First-principles data

With hybrid DFT (HSE06), we obtain for lutetium copper oxide (LuCuO$_2$) in #194 a calculated minimum direct energy gap of 4.13 eV.
With r²SCAN+rVV10, we obtain for CsLiBa2Th4N3F13 in Cmmm a shear modulus of 48 GPa and a Young's modulus of elasticity of 124 GPa.
Calculations on zinc palladium oxide (Zn$_2$PdO$_4$) in #91 with DFT (r2SCAN) yield a theoretical density of 6.52 g cm⁻³, a formation energy with respect to competing phases of -32 meV/atom and a cohesive energy of 3.79 eV per atom.
Calculations on lead zirconium oxide (Pb$_3$Zr$_{12}$O$_{10}$) in #225 with DFT (r2SCAN) yield a theoretical density of 7.99 g cm⁻³, a formation energy with respect to competing phases of 117 meV/atom, a cohesive energy of 6.49 eV per atom and a DOS(E$_F$) of 0.44 per eV per atom.
With RPBE, we obtain for a (10$\bar{1}$0) slab of platinum telluride (Pt$_3$Te$_8$) in #148 a work function Φ of 4.55 eV.
Calculations on magnesium gallium aluminum oxide (MgGaAlO$_4$) in #74 with DFT (r2SCAN) yield a bulk modulus B$_0$ of 193 GPa.
Calculations on niobium tungsten rhenium nitride (Nb$_2$WRe$_5$N$_{12}$) in #150 with DFT (r2SCAN) yield a theoretical density of 10.76 g cm⁻³, a formation energy with respect to competing phases of -12 meV/atom, a cohesive energy of 6.21 eV per atom and a DOS(E$_F$) of 0.32 per eV per atom.
With hybrid DFT (HSE06), we obtain for BeSi$_4$O$_9$ in #77 a HSE06 Fermi surface complexity factor for electrons of 1, a smallest principal electron effective mass (HSE06) of 0.52 m0, a m$_e$* (HSE06, heaviest direction) of 0.56 m0, a minimum same-k energy spacing from the lowest conduction band to the next near the conduction band minimum in HSE06 of 1.88 eV, an assured electron Fermi-surface complexity factor N$_v$*K* at the HSE06 level of 1 and an assured m*$_{DOS}$,e (HSE06) of 0.52 m0.
Calculations on Zr6O2N in P-31m with DFT (r2SCAN) yield a ΔH$_f$ of -1.77 eV per atom.
Calculations on Cu$_2$Li$_4$AsP (100) in #31 with DFT (r2SCAN) yield a surface energy γ of 0.52 J/m^2.
With r²SCAN+rVV10, we obtain for ZnCuNiLiSb$_2$ in #24 a theoretical density of 6.85 g cm⁻³, a formation energy with respect to competing phases of 127 meV/atom, a cohesive energy of 3.17 eV per atom and a DOS(E$_F$) of 0.37 per eV per atom.
Calculations on the Ta-Ni-Rh compound TaNiRh in #107 with DFT (r2SCAN) yield a bulk modulus B$_0$ of 243 GPa.
Calculations on the (10-11) surface of Y5Si3C in P63/mcm with DFT (r2SCAN) (remark: perhaps lowered by a distortion) yield a surface energy γ of 1.13 J/m^2.
With DFT (r2SCAN), we obtain for lithium actinium indium selenide (Li$_2$AcInSe$_4$) in #40 a ΔH$_f$ of -1.49 eV per atom.
Calculations on Ca2AgGaTe4 in P21/m with r²SCAN+rVV10 yield a theoretical density of 5.13 g cm⁻³, a formation energy with respect to competing phases of 113 meV/atom and a cohesive energy of 3.58 eV per atom.
Calculations on the La-Ti-Bi compound LaTi$_3$Bi$_4$ in #69 with r²SCAN+rVV10 yield a cell volume per atom of 24.3 Å³ per atom.